Computed values

| Compound | Method | Remark | E_seg relative to the most stable bulk Mo site (negative = bound) [eV] |
|---|---|---|---|
| Cl diffusion along the Σ5 (001) twist grain boundary in bcc Mo | PBEsol | the same calculation in r2SCAN missed its lab check | -1.88 |